Simulation summary

When Ta2PdSi2 [P4/mbm, tetragonal] is calculated with revTPSS, the N(E) within ~0.2 eV of EF is 0.496 states/eV per atom.

We ran r2SCAN meta-GGA on Cu4CrTe3Se [Cm, monoclinic] and found that its N(E) within ~0.2 eV of EF is 0.425 states/eV per atom, its spin polarisation of the electronic states near the Fermi level is 47.49 % and its maximum local spin moment is 3.258 Bohr magnetons.